Simulation summary

According to r2SCAN+rVV10, Sr5MnS6 (C2/m) has a calculated energy gap of 2.51 eV.
According to DFT (r2SCAN), Zr3Mn2 (C2/c) has a Mn local moment of 3.45 μ_B.
At the DFT (r2SCAN) level, Fe2Ni9Al (P4/mmm) shows a net magnetic moment μ of 0.97 μB/atom.
At the DFT (r2SCAN) level, V4Si2CN (P-3m1) shows an electric field gradient V_zz at Si of -6.85 ×10²¹ V/m², a η of the EFG at Si of 0.00, an electric field gradient V_zz at C of 0.02 ×10²¹ V/m², an electric field gradient V_zz at N of 0.09 ×10²¹ V/m², a η of the EFG at N of 0.00 and a modulus of the nitrogen nuclear quadrupole coupling e²Qq/h of 0.044 MHz.
According to DFT (r2SCAN), YMg3Ag2 (P63/mmc) has a density of electronic states at ε_F of 0.64 per eV per atom.
According to DFT (r2SCAN), Mg2AgAu2 (C2/m) has a per-atom electron population of the occupied Ag(4d) states of 9.9, an Ag 4d-band center vs. E_F (occupied states) of -5.34 eV, a per-atom electron population of the occupied Au(5d) states of 9.8 and an Au 5d-band center vs. E_F (occupied states) of -4.85 eV.
At the r2SCAN+rVV10 level, Y6TiBi2 (P-62m) shows a PDOS(E_F) of yttrium 4d orbitals per eV per atom of Y of 0.76, a PDOS(E_F) of titanium 3d orbitals per eV per atom of Ti of 0.75, a PDOS(E_F) of bismuth 6s orbitals per eV per atom of Bi of 0.007 and a PDOS(E_F) of bismuth 6p orbitals per eV per atom of Bi of 0.076.
At the hybrid DFT (HSE06) level, C8H8N2O4S2 (P-1) shows a calculated smallest direct gap of 5.19 eV and a calculated fundamental gap including spin–orbit effects of 5.19 eV.
At the r2SCAN+rVV10 level, C13H14Br2Ti (C2/c) shows a per-atom electron population of the occupied Ti(3d) states of 2.6, a per-atom electron population of the occupied C(2p) states of 3.1, a per-atom electron population of the occupied H(1s) states of 0.7, a barycentre of the filled part of the H 1s band referenced to the valence band edge E_v of -5.63 eV, a per-atom electron population of the occupied Br(4p) states of 5.5 and a barycentre of the filled part of the Br 4p band referenced to the valence band edge E_v of -1.79 eV.
According to DFT (r2SCAN), Y2MgNi2 (P4/mbm) has a per-atom electron population of the occupied Y(4d) states of 2.3, an Y 4d-band center vs. E_F (occupied states) of -2.03 eV, a per-atom electron population of the occupied Ni(3d) states of 8.9 and a Ni 3d-band center vs. E_F (occupied states) of -1.81 eV.
At the r2SCAN+U level, BaSrNi4V4O16 (I-4c2) shows an E_form of -2.30 eV atom⁻¹.
At the r2SCAN shifted to the HSE06 gap level, YbBiO4 (P2/c) shows a refractive index n in the crystallographic c direction at λ = 589 nm of 2.70, a refractive index n along [010] at λ = 589 nm of 2.70 and a refractive index at 589 nm normal to the bc plane of 2.92.